DFT results

Y3Sc2In2N7 (space group R3m), neutral H interstitial, 42-atom cell
functional: PBEsol
theoretical widest gap near the Fermi level: 0.831 eV
theoretical gap between filled and empty levels: 0.000 eV

tetragonal HfPt₂Ni (space group #123), tantalum-for-hafnium substitution (Ta_Hf), 1 of 8 replaced
functional: SOGGA
remark: doubtful: it includes the strain energy of another functional's geometry
substitution energy: 1.9 eV

orthorhombic Sc₄In₃AlN₈ (space group #25), neutral nitrogen vacancy (V_N) (site 3 of 6), 32 atoms per supercell
functional: SCAN0
theoretical gap between filled and empty levels: 0.000 eV

BaPd2Al9 (space group P6/mmm), neutral Pd vacancy, 24-atom cell
functional: HSE06
density of states within about 0.4 eV of the Fermi level: 0.278 states/eV per atom

rhombohedral Al₃B₄N₇ (space group #160)
functional: PBEsol
energy of formation: -1.1 eV per atom

orthorhombic Nb₂CuSi₂ (space group #71), (100) face, 5.5-Å-thick slab
functional: WC
remark: doubtful: it includes the strain energy of another functional's geometry
surface energy: 2.8 J/m²

t-ZrO₂, rhenium-for-zirconium substitution (Re_Zr), 1 of 16 replaced
functional: HSE06
substitution energy: 8.3 eV

RhAuGa3 (space group C2/m), (110) surface, 4.4 Å film
functional: PET-MAD-S 1.6 (machine-learned potential)
remark: doubtful: the cells may differ in a second way, such as a distortion that only some of them made, so their differences needn't come from the stated change
surface energy: 1.0 J/m²

tetragonal Hf₄InSn (space group #124)
functional: SOGGA11
density of states within about 0.4 eV of the Fermi level: 0.736 states/eV per atom

orthorhombic HC₂N₃ (space group #36), (110) face, 3.9-Å-thick slab
functional: PET-MAD-S 1.6 (machine-learned potential)
surface energy: 0.3 J/m²

monoclinic ordered PbS₀.₂Te₀.₈ (space group #12)
functional: r2SCAN
energy of formation: -0.5 eV per atom

tetragonal Cd₂SnSiAs₄ (space group #121)
functional: mBEEF
density of states within about 0.4 eV of the Fermi level: 0.113 states/eV per atom

hexagonal LaPdGa (space group #189), (10-10) face, 12.4-Å-thick slab
functional: PET-OMat-S (machine-learned potential)
surface energy: 0.9 J/m²

PrCrO4 (space group I41/amd), (100) surface, 10.8 Å film
functional: PBEsol
theoretical band gap: 0.0 eV

tetragonal Ti₄CrPd₃ (space group #123)
functional: PBEsol
volume: 15 Å³ per atom

FePt₂, (10-10)-oriented slab, around 13 angstroms thick, outermost iron swapped out for chromium
functional: HISS
net moment: 1.4 μB per atom